SnSi4Ge2C (Cm) (-4.5% biaxial strain in the (001) plane, other dimensions held) was studied in r2SCAN (remark: doubtful), where its min. optical phonon freq. at Γ (imag. as negative) equals 45.07 cm^-1. MoInO4 (Cmmm) was studied in HSE06, where its min. optical phonon freq. at Γ (imag. as negative) equals -65.78 cm^-1. Within PBEsol, HfNiCuIn (F-43m) (-3% biaxial strain in the (001) plane) is found to have a min. optical phonon freq. at Γ (imag. as negative) of 135.3 cm^-1. AlB2-type ZrB2 (P6/mmm, #191) (-1.6% uniaxial strain along [1-100]) was studied in SevenNet-l3i5 (machine-learned potential), where its min. optical phonon freq. at Γ (imag. as negative) equals 343.6 cm^-1.